DFT results

When Er₂NiAs₂ (P6₃/mmc, hexagonal) is calculated with r²SCAN, the Re(ε) at 633 nm is 7.8 and the imaginary dielectric function ε2(633 nm) is 8.6.
We ran r2SCAN+rVV10 on Sr2RhAs2 (C2/m) and found that its Re(ε) at 633 nm is 2.7 and its imaginary dielectric function ε2(633 nm) is 6.8.
We ran r²SCAN on Y₃Cu₂In₃ (P-62m, hexagonal) and found that its Re(ε) at 633 nm is -6.7 and its imaginary dielectric function ε2(633 nm) is 16.
When C14 TbOs₂ is calculated with r²SCAN, the Re(ε) at 633 nm is -2.9 and the imaginary dielectric function ε2(633 nm) is 37.
We ran r²SCAN on TaWIr₂ (Pmma, orthorhombic) and found that its Re(ε) at 633 nm is 8.7 and its imaginary dielectric function ε2(633 nm) is 21.
When Zr₃AlN (Cmcm, orthorhombic) is calculated with r²SCAN, the Re(ε) at 633 nm is 3.5 and the imaginary dielectric function ε2(633 nm) is 19.
When Y₃GeS₂ (P-3m1, trigonal) is calculated with r²SCAN, the Re(ε) at 633 nm is 3.1 and the imaginary dielectric function ε2(633 nm) is 9.7.
We ran r²SCAN on Sc₆PdAl₅ (Cmmm, orthorhombic) and found that its Re(ε) at 633 nm is -0.31 and its imaginary dielectric function ε2(633 nm) is 23.
When Mo₄Co₃ (P6/mmm, hexagonal) is calculated with r²SCAN, the Re(ε) at 633 nm is -9.2 and the imaginary dielectric function ε2(633 nm) is 33.
When Pd₃Cu₂Au₇ (Fmmm, orthorhombic) is calculated with r²SCAN, the Re(ε) at 633 nm is -7.1 and the imaginary dielectric function ε2(633 nm) is 14.
When LaRuZn4 (Pmma) is calculated with r²SCAN, the Re(ε) at 633 nm is -3.0 and the imaginary dielectric function ε2(633 nm) is 14.
We ran r²SCAN on WIr₂Zn₂ (Cmmm, orthorhombic) and found that its Re(ε) at 633 nm is -0.81 and its imaginary dielectric function ε2(633 nm) is 29.